Computed values

compound  theory  remark  log10 of the rate constant of the forward reaction in s⁻¹ at 200 °C  log10 of the rate constant of the forward reaction in s⁻¹ at 300 °C  log10 of the rate constant of the forward reaction in s⁻¹ at 400 °C  log10 k_b (s⁻¹ per site, unit coverages) at 300 °C
*RuH(PF3)3 → *Ru(PF3)3 + *H over Ru(0001)  harmonic transition-state theory on rev-vdW-DF2  this method missed its lab check on barriers  11.4  11.6  11.8  10.3